compound & space group & system & method & remark & result \\
\hline
monoclinic HfO₂ & - & Ba substituting for Hf complexed with Ti substituting for Hf (Ba_Hf–Ti_Hf), charge -2, atom: O with 1 Ti at 1.76 Å, 1 Hf at 2.11 Å and 1 Ba at 2.43 Å, 1.8 Å from the defect & PBEsol ΔSCF on r²SCAN geometries & such values missed their lab check & O 1s XPS chemical shift vs. the equivalent site in the defect-free crystal -0.50 eV; O 1s core-level binding energy shift relative to the average over O sites in the perfect crystal -0.74 eV \\
gas-phase dissociative electron attachment e⁻ + ScCp2(SH) → ScCp(SH)⁻ + Cp & - & - & B2GP-PLYP-D3(BJ)//ωB97X-D3(BJ) & not checked against measurements; a ground state's spin is unsure & thermodynamic threshold (T = 0 K) 3.88 eV \\
dangling bond of N3≡Ga• type near the SiO₂ interface with both polar faces of Al₀.₂₅Ga₀.₇₅N & - & 0.6 Å into the Al0.25Ga0.75N from interface 1, the metal face, (0001), of Al0.25Ga0.75N against SiO2, total charge 0, reaction: Ga• + HCl → Ga-Cl + H & HISS & one path at one site in one model; not checked against measurements & total-energy change from separated reactants to separated products -0.09 eV \\
bare Rh(111) facet & - & reaction Cl* + SiMe3* → SiMe3Cl (ligand's removal by a reducing agent's fragment; following SiMe3Cl → SiMe3* + Cl*; the grafted Si is bonded to one Rh of the surface), surface cell area 0.99 nm² & r²SCAN+rVV10 & r2SCAN+rVV10's magnetism here may be an artefact & ZPE correction to the barrier -0.01 eV; ZPE correction to the reaction energy, with separated products as the final state 0.03 eV \\
bare Cu(100) & - & N atom (in H8NSi3; bonded to 3 Si, and to Cu of the surface) of reacted trisilylamine (split into H8NSi3 (on Cu) and H (on Cu)), coverage 0.99 per nm² & PBEsol ΔSCF on r²SCAN+rVV10 geometries & not checked against measurements; other products may be lower & work-function-corrected N 1s binding energy shift vs. N with 3 bonded Si neighbours in SiH₃(NSi₂H₆) vapour (Φ of the adsorbate-free surface added) -1.34 eV \\
hydroxylated (0001) surface of α-Al₂O₃ at a bridging OH coverage of 15.3 nm⁻² & - & band of the Al-O stretch of OH bonded to two Al and Ru (one mode per cell) at the reacting site after the step Ru(chd)(CO)3 → Ru(chd)(CO)2* + CO (chd = 1,3-cyclohexadiene), 1.4 nm² supercell & rev-vdW-DF2 & such values missed their lab check in r2SCAN+rVV10; the product may have lower forms; less sure, as it couples to atoms that were held & wave number (harmonic) 566 1/cm \\
α-quartz O₂Si & - & Ge substituting for Si complexed with an O interstitial (Ge_Si–Oᵢ), most stable geometry for each charge state & HSE06 hybrid DFT & the supercell may bias an open shell's anisotropy; it may have changed its form; not checked against measurements & ε(0/-1) − E_VBM at +2% biaxial (001) strain 3.618 eV \\
WCl5 adsorbed on Si(111), with one CH3 on each top Si atom & - & coverage 0.87 per nm², intact & rev-vdW-DF2//r²SCAN+rVV10 & not checked against measurements; the gap nearly closes, so it's sensitive to the cell and method & adsorbate binding energy Eb (more negative = stronger binding) -0.54 eV \\
4H-CSi & - & Ga substituting for Si complexed with P substituting for C (Ga_Si–P_C), 4H polytype, charge 0, on the C site with 4 Si at 1.89 Å and the Si site with 4 C at 1.89 to 1.90 Å, atom: P with 3 Si at 2.12 to 2.13 Å and 1 Ga at 2.20 Å, part of the defect & r2SCAN meta-GGA & - & ground-state q_Bader(P) -1.85 e \\
C on Te's site beside a vacancy of Te in the same plane in free-standing monolayer 2H-MoTe2 & - & - & rev-vdW-DF2 & a lower bound, as the guest's own compounds aren't counted; not checked against measurements & formation energy of the neutral defect under Mo-rich conditions, with C from graphite 4.17 eV; formation energy of the neutral defect under Te-rich conditions, with C from graphite 4.70 eV \\
polar orthorhombic (Pca21) ZrO2 with La on 6.25% of the cation sites and Nb on 6.25% of the cation sites & - & (001) film at -2% biaxial strain, one quasi-random Zr28La2Nb2O64 cell, uniform polarization reversal through the tetragonal structure & r2SCAN meta-GGA & not checked against measurements & ΔEsw (switching barrier) 26.2 meV per formula unit; energy difference between the reversed and initial states at fixed dopant positions -6.9 meV per formula unit; Ps = ΔP/2 along the c axis 55.8 μC/cm² \\
surface reaction Al(CH₃)₃I* → Al(CH₃)₃* + I* on aluminum-terminated D023-ZrAl₃(110) & - & - & harmonic transition-state theory on RPBE//rev-vdW-DF2 & only an estimate, as no saddle converged & log10(k_rev/s⁻¹) at 300 °C, per site at unit coverages 10.0 \\
In-doped 3C-SiC (F-43m) with 3.7% of the C sites substituted (1.8×10²¹ cm⁻³) & - & neutral impurities periodically arranged on sites of -43m symmetry, cell dimensions from r2SCAN for the undoped crystal & r2SCAN meta-GGA & not checked against measurements & magnetic moment per dopant atom 0.91 μ_B \\
elementary step Si₂H₆* → SiH₃SiH₂* + H* on CoSi(100) (Co/Si termination, CH₂CHCH₂ precoverage 3.4 nm⁻²) & - & 1.17 nm² surface supercell & harmonic transition-state theory on RPBE//rev-vdW-DF2 & the layer rearranges into a higher form than its reference, and a lower one may exist; an adsorbed state may be short-lived; it may split as it lands & log10(kf/s⁻¹) at 200 °C 12.4; log10(kf/s⁻¹) at 300 °C 12.6; log10(kf/s⁻¹) at 400 °C 12.7 \\
Si₃N₄-covered Si(111) & - & N atom (bonded to 1 H at 1.01 Å and 2 Si at 1.67 to 1.72 Å; 5.7 Å from the defect's centre; 1.5 Å into the amorphous Si3N4 from the interface) at an N vacancy (charge 0; spin moment 1 μB; 1.2 Å into the amorphous Si3N4 from the interface) in a stack & r²SCAN ΔSCF on HSE06 geometries & atoms' shifts narrowly missed their lab check; one small model of the interface; the mean of any spin-split line & EB(N 1s, with defect) − EB(N 1s, same atom without defect) -0.05 eV \\
amorphous In-Ga oxide (In:Ga = 1:5) & - & Ga atom (with a share of the trapped electrons; neighbours O at 1.93, 1.98, 2.03 and 2.31 Å; nearest metal In at 2.86 Å; 1.43 Å from the defect) at an O vacancy (charge 0; the missing O was bonded to 1 In and 2 Ga; nearest metals Ga at 1.4 Å, In at 1.7 Å, Ga at 2.6 Å, Ga at 3.5 Å and Ga at 3.5 Å) & r2SCAN meta-GGA & not checked against measurements; a learned potential made the glass; includes a lasting rearrangement of the glass; with the core hole its sign may differ & initial-state chemical shift of the Ga 1s binding energy from its mean in the defect-free film 0.20 eV; initial-state Ga 1s core-level binding energy shift relative to the same atom in the defect-free structure -0.01 eV \\
wurtzite GaN & P63mc & Mn on Ga's site next to interstitial N, charge -1, spin 2, about Cs symmetry, nucleus: Mn with 5 N at 1.92 to 2.12 Å, part of the defect and with the most spin & DD-PBE0 on HSE06 geometries & transition-metal guests' couplings missed their lab check; the orbital term is left out, and may be large & isotropic ⁵⁵Mn HFC a_iso -103 MHz; dipolar part T of the ⁵⁵Mn hyperfine interaction (A∥ = a_iso + 2T) 21.9 MHz \\
exchange reaction WH₃(O)F(g) + BH₃(g) → WH₄(O)(g) + BH₂F(g) & - & - & ωB97X-D3(BJ) & - & bond length r(W–F) (reactant 1, reacting bond) 1.87 Å; MBO of the reacting W–F bond in reactant 1 0.95; Hirshfeld stockholder charge of the first reactant's tungsten atom 0.67 e; r(B-H) for the reacting bond of reactant 2 1.20 Å; Mayer's bond order for the reacting boron-hydrogen bond in the second-listed reactant 0.98; Hirshfeld charge on B in the second reactant 0.18 e \\
amorphous In-Ga oxide (In:Ga = 2:1) & - & O atom (bonded to 3 In and 1 Ga; 2.42 Å from the defect) at an O vacancy (charge +2; the missing O was bonded to 2 In and 2 Ga; nearest metals Ga at 2.3 Å, Ga at 2.3 Å, In at 2.4 Å, In at 2.4 Å and In at 3.6 Å) & r2SCAN meta-GGA & not checked against measurements; a learned potential made the glass; without the cell's charged background, about 0.2 eV higher per unit of positive charge; with the core hole its sign may differ & initial-state chemical shift of the O 1s binding energy from its mean in the defect-free film 0.67 eV; initial-state O 1s core-level binding energy shift relative to the same atom in the defect-free structure 0.78 eV \\
elementary step H₂O₂* → OOH* + H* on CO-covered Ir(111) with 7.8 preadsorbed CO per nm² & - & 1.03 nm² surface supercell & optB88-vdW//rev-vdW-DF2 & the same calculation in rev-vdW-DF2 missed its lab check on clean surfaces' barriers; the layer rearranges into a higher form than its reference, and a lower one may exist & activation barrier relative to the adsorbed reactant 0.62 eV \\
MgCl₂ (top)/PtS₂ (bottom) bilayer with antiparallel alignment and AbC BaC stacking & - & anion positions in capital letters, lowest plane first, strained to remove the lattice mismatch & DFT-LDA & not checked against measurements & VBM energy with the top-side vacuum level set to zero -6.331 eV; conduction band minimum relative to the top vacuum level -4.605 eV \\
clean AlN(101̄0) & - & Cl atom (in Cl2HSi; bonded to Si, and to Al of the surface) of reacted SiHCl3 (split into Cl2HSi (on Al and N) and Cl (on Al)), 1.08 nm⁻² coverage & r²SCAN ΔSCF on r²SCAN+rVV10 geometries & its lab check passed, but had no case like this; other products may be lower & Cl 2p3/2 core-level binding energy (CLBE, from the surface's pre-adsorption vacuum level, aligned to one measured peak) 205.26 eV \\
aluminum arsenide (AlAs) & - & missing Al atom (v_Al), total magnetization (μB): 2 for q = +1, 3 for q = 0, metastable minimum for q = +1 & HISS & the same atoms are lower as another defect; may be a broken-symmetry spin state; the spin is unsure; such values missed their lab check & vertical optical emission energy, conduction band to defect, charge +1 before capture 1.81 eV; vertical photoionisation energy for electron release from charge state 0 2.34 eV; vertical valence-band-to-defect transition energy, initial charge +1 0.56 eV \\
amorphous HfO₂ with one added Au atom & - & lowest-energy site per supercell, averaged over supercells & HSE06 on r²SCAN geometries & not checked against measurements; a learned potential made the glass & transition level (+/3+) above Ev 1.32 eV; transition level (-/+) above Ev 3.32 eV \\
hydrogen-passivated Ge(100)-2×1 surface with one hydrogen atom on each dimer atom & - & etch step (*Ge)2(*GeH)Ge(CH3) + H2O(g) → (*Ge)2Ge(CH3)(OH) + *GeH2 (H2O breaking the Ge-Ge dimer bond), 1.28 nm² supercell & transition-state theory on HSE06-D3(BJ)//r²SCAN+rVV10 with a ωB97M-V cluster correction & r2SCAN+rVV10 missed its lab check on barriers & base-10 logarithm of the reaction rate in s⁻¹ per unoccupied site, starting from the gaseous reactant at 1 Torr and 25 °C -20.0; base-10 logarithm of the reaction rate in s⁻¹ per unoccupied site, starting from the gaseous reactant at 1 Torr and 250 °C -10.3; base-10 logarithm of the reaction rate in s⁻¹ per unoccupied site, starting from the gaseous reactant at 1 Torr and 600 °C -5.0; log₁₀[k(25 °C)/s⁻¹] for reaction from the adsorbed complex -13.5; log₁₀[k(250 °C)/s⁻¹] for reaction from the adsorbed complex -3.0 \\
amorphous multicomponent oxide with In, Ga and Zn cations in a mole ratio of 2:1:3 & - & O atom (neighbours Zn at 2.01 Å (which has 4 O), In at 2.14 Å (5 O), In at 2.14 Å (5 O), In at 2.37 Å (5 O)), defect-free, melt-quenched sample 2, broadened by 1 eV, energy scale aligned to the experimental peak of ZnO & r²SCAN with a full core hole & not checked against measurements; a learned potential made the glass & maximum cross-section σ_max of the 1st of 3 O K-edge absorption peaks 1.14 Mb; X-ray absorption cross-section σ at the 2nd of 3 O K-edge peaks 0.77 Mb; absolute height of the 3rd of 3 oxygen K-edge absorption peaks 0.76 Mb \\
F diffusion along the coincidence interface of Rh(111) with N-terminated TiN(111) & - & matched at 16:13 surface cells, rotated by 13.9°, TiN strained by -0.4% and -0.4% & RPBE & the same calculation in r2SCAN missed its lab check; an idealized interface; metastable, as the host can rebuild around the defect; some host atoms leave their sites in the lowest form & ΔE(F_i) relative to the most stable F state there 1.88 eV \\
the gas-phase abstraction Ru(CH2CHCHCH2)(PhEt) + NH2 → Ru(cyclo[C(CH2CH2)CHCHCHCHCH])(CH2CHCHCH2) + NH3 & - & PhEt: ethylbenzene & r²SCAN-D4//ωB97X-D3(BJ) & the same calculation in ωB97M-V missed its lab check on activation energies & Δ‡H at 298 K (doublet PES, referenced to separated reactants) 10.8 kJ mol⁻¹ \\
H in-diffusion at Si-terminated TaSi₂(101̄2) & - & 9.8 H atoms per nm² adsorbed (10 per cell), weakest-bound atom only, from the most stable surface site to the most stable site no deeper than 2.15 Å, remaining H left on the surface, over-the-barrier only & rev-vdW-DF2 + harmonic transition-state theory & not checked against measurements; metastable, as a structure with another adatom moved lies lower & log₁₀ k (T = 200 °C, k in s⁻¹) 0.9; log₁₀ k (T = 300 °C, k in s⁻¹) 3.0; log₁₀ k (T = 400 °C, k in s⁻¹) 4.6 \\
polar orthorhombic ZrO₂ (space group Pca2_1) with 12.5% of the cations replaced by La and 6.25% by W & - & mechanically free, single Zr₂₆La₄W₂O₆₄ SQS, monodomain, long axis as 1, polarization as 3, sign of P taken from the fluorite reference & r²SCAN+rVV10 & not checked against measurements & stress-form piezoelectric constant (e33) -2.06 C/m2; stress-form piezoelectric constant (e31) -2.11 C/m2; stress-form piezoelectric constant (e32) -1.52 C/m2; stress-form piezoelectric constant (e15) -0.22 C/m2; stress-form piezoelectric constant (e24) 0.69 C/m2 \\
cubic intermetallic RuAl & Pm3̄m & vacancy-mediated Hf diffusion, initial Hf substitution on the Ru sublattice with an Ru vacancy, most stable pair places Hf on an Al site, chemical-potential bounds set by the pure elements or zero vacancy formation energy, no other compounds considered & optB86b-vdW on r²SCAN geometries & the same calculation in r2SCAN missed its lab check; an upper bound; diffusion in real samples may be far faster & activation energy for diffusion including vacancy formation in the ruthenium-rich limit 3.81 eV; activation energy for diffusion including vacancy formation in the aluminum-rich limit 2.55 eV \\
AlP (F-43m) with C on 6.25% of the P sites (1.5×10²¹ cm⁻³) & - & periodic array of neutral dopants, at the undoped r2SCAN lattice, no spin-orbit coupling & r2SCAN meta-GGA & not checked against measurements & EV − EF 0.195 eV; depth of the Fermi level below the CBM 2.104 eV \\